First-principles data

Crystal	Symmetry	System	Functional	Remark	Ionization energy [eV]
monoclinic rubidium tantalate (001) surface	-	-	r2SCAN meta-GGA	-	4.48
V2O3	C2/c	(100) surface	r2SCAN+U+rVV10	-	4.30
Na2TaNiSe4	C2/c	(001) surface	r2SCAN+rVV10	-	4.21
SmCuW2O8	P-1	(100) surface	r2SCAN meta-GGA	4f levels left out	5.01
ZrSe<sub>5</sub> (010) surface	Cmcm	-	rev-vdW-DF2	-	5.38
titanium pyroarsenate (TiAs<sub>2</sub>O<sub>7</sub>)	C2/c	(100)-oriented surface	r2SCAN meta-GGA	-	9.22
Na<sub>2</sub>Mn(SO<sub>4</sub>)<sub>2</sub> (111) surface	C2/c	-	r2SCAN+U+rVV10	-	5.25
KZnSb (0001) surface	P6<sub>3</sub>/mmc	-	r2SCAN meta-GGA	-	1.46
K<sub>2</sub>Ga<sub>4</sub>O<sub>7</sub> (10-10) surface	P-31m	-	r2SCAN+rVV10	-	5.23
InGa<sub>2</sub>N<sub>3</sub> (010) surface	Cmc2<sub>1</sub>	-	r2SCAN+rVV10	-	5.64
Sr2SnSe4	Ama2	(110) surface	r2SCAN+rVV10	-	6.23
half-Heusler GdPdBi (100) surface	-	-	r2SCAN meta-GGA	-	3.64